DFT results

Calculations on tetragonal MgPd₁₅Bi₄ (P4/mmm) with r²SCAN yield an ε2 at 0.5 eV excluding the intraband (Drude) term of 52, an ε2 at 0.75 eV excluding the intraband (Drude) term of 50, an ε2 at 1 eV excluding the intraband (Drude) term of 40, an ε2 at 1.25 eV excluding the intraband (Drude) term of 33, an ε2 at 1.5 eV excluding the intraband (Drude) term of 35 and an ε2 at 2 eV excluding the intraband (Drude) term of 37.
With r²SCAN, we obtain for HoPt3 (Pm-3m) an ε2 at 3 eV excluding the intraband (Drude) term of 19 and an ε2 at 5 eV excluding the intraband (Drude) term of 12.